Task: estimate the PBE+D3(BJ) result for HfTaSe2Te2 (Pm, No. 6).
Answer: enthalpy of formation -0.79 eV/atom

Task: estimate the DFT (PBE) result for the (10-10) face of chromium iron telluride (CrFeTe2) (P-3m1, No. 164) (10.4 Å slab).
Answer: calculated energy gap 0.00 eV